Calculated properties

Crystal & Symmetry & System & experiment & Theory & Remark & Result \\
\hline
tetragonal Mo₂N & - & (001) in-plane biaxial strain of +1.2% & - & GGA-PBE & - & density of states N(E) averaged over approximately EF ± 0.2 eV 0.680 states/eV per atom \\
GaTe & - & two-dimensional crystal, at the lattice parameters of GaSe & - & GGA-PBE & - & ionisation energy 4.54 eV \\
trigonal ordered Mg₀.₂₅Zn₀.₇₅S₀.₅Se₀.₅ & P3m1 & under uniaxial strain of +1% in the [11̄00] direction & - & SevenNet-0 (machine-learned potential) & - & cell volume per atom 22.8 Å3/atom \\
orthorhombic Zr₃N₂O₃ & Cmcm & under uniaxial strain of +1% in the [001] direction & - & GGA-PBEsol & - & strain energy per atom 1.053 meV/atom; uniaxial normal stress (compression negative) 2.466 GPa \\
WCrSe4 & P-6m2 & - & - & GGA-PBE & - & hole effective mass mh* harmonically averaged over directions 1.444 m_e \\
trigonal ordered Si₀.₅Ge₀.₃₇₅Sn₀.₁₂₅ & P3m1 & - & - & BLYP & - & cell volume per atom 24.7 Å3/atom \\
GeBiGaTe4 & R3m & +2% biaxial strain in the (0001) plane & - & rev-vdW-DF2 & - & out-of-plane strain normal to (0001) -2.509 % \\
B1 PbS & - & (001) in-plane biaxial strain of -1% & - & PET-OMat-S (machine-learned potential) & - & lowest optical phonon frequency at Γ (imaginary shown as negative) 38.69 1/cm \\
triclinic Fe₃WO₆ & P1̄ & - & - & PBE+U & - & largest local spin magnetic moment μ_spin 3.740 μ_B \\
tetragonal NaSb & P4/mmm & - & - & optB88-vdW & - & density of states N(E) averaged over approximately EF ± 0.2 eV 0.351 states/eV per atom; mean magnitude of the group velocity on the Fermi surface 11.10 10⁵ m/s \\
HfTiSi2O8 & I-4m2 & +2.4% biaxial strain in the (001) plane, other dimensions held & - & PET-OMat-S (machine-learned potential) & - & strain energy per atom 15.89 meV/atom; ⟨σ∥⟩ (tension positive) 9.242 GPa \\
hexagonal BaTaS₃ & P6₃/mmc & - & - & revPBE & - & c33 139.8 GPa; c44 1.56 GPa; VRH Poisson's ratio 0.382 \\
SiIn & I-4m2 & - & - & GGA-PBEsol & - & computed energy gap 0.00 eV \\
Pb7S6Se & C2/m & - & - & r2SCAN meta-GGA & - & shortest Pb–neighbor distance in the first coordination shell 2.979 angstrom; largest Pb–ligand distance in the first coordination shell 3.058 angstrom \\
beta-CuCl & - & (0001) in-plane biaxial strain of +2% & unstrained CuCl (nantokite, F-43m): density = 4.14 g/cm³ (measured specific gravity); unstrained CuCl (wurtzite, P63mc): a = 3.91, c = 6.42 Å (high-temperature phase) & GGA-PBE & - & cell parameter a 3.907 angstrom; lattice constant c 6.218 angstrom; calculated density 4.000 g cm⁻³; nearest-neighbor distance averaged over all atoms 2.372 angstrom; shortest Cu–neighbor distance in the first coordination shell 2.372 angstrom; largest Cu–ligand distance in the first coordination shell 2.373 angstrom \\
Ta5MoN6 & P-6m2 & +2.4% biaxial strain in the (0001) plane & - & GGA-PBEsol & - & density of states N(E) averaged over approximately EF ± 0.4 eV 0.163 states/eV per atom; strain energy per atom 28.77 meV/atom; ⟨σ∥⟩ (tension positive) 17.61 GPa \\
tetragonal SrBeTiPb₂ & P4/nmm & (001) in-plane biaxial strain of -1.5% & - & GGA-PBE & doubtful & cell parameter a 4.547 angstrom; lattice constant c 11.87 angstrom; shortest Pb–neighbor distance in the first coordination shell 2.543 angstrom; largest Pb–ligand distance in the first coordination shell 2.744 angstrom; out-of-plane strain normal to (001) 2.318 % \\
hexagonal Co₂CuAl & P6̄m2 & - & - & MACE-MPA-0 (machine-learned potential) & - & K0 146 GPa \\
monoclinic LaYLu₂O₆ & Pm & under uniaxial strain of +1% in the [100] direction & - & HSE06@PBE & - & computed energy gap 5.36 eV \\
monoclinic HfWSi₂O₈ & C2/m & - & - & PBE+D3(BJ) & - & calculated density 6.147 g cm⁻³; nearest-neighbor distance averaged over all atoms 1.774 angstrom; b-axis lattice constant 2.837 angstrom; lattice constant c 7.016 angstrom; β (conventional cell) 91.06 degrees; avg. NN distance at the W site (6 neighbors) 2.011 angstrom \\
tetragonal ordered Hf₀.₇₅Zr₀.₂₅O₂ & P4̄m2 & biaxially strained by +2% in the (100) plane, cell otherwise fixed & - & r2SCAN meta-GGA & - & ⟨σ∥⟩ (tension positive) 7.409 GPa \\
hexagonal Co₃Au₃Sn₂ & P6̄m2 & (0001) in-plane biaxial strain of -1.5% & - & PET-OMat-S (machine-learned potential) & - & strain energy per atom 2.747 meV/atom; ⟨σ∥⟩ (tension positive) -1.820 GPa \\
BaSrNI & R3m & - & - & GGA-PBEsol & without LO-TO splitting & highest-frequency Γ mode without LO–TO splitting 346 1/cm \\
fluorite-type NiSi₂ & - & strained +1.8% in shear between [001] and [110] & - & GGA-PBEsol & - & lowest optical phonon frequency at Γ (imaginary shown as negative) 303.1 1/cm \\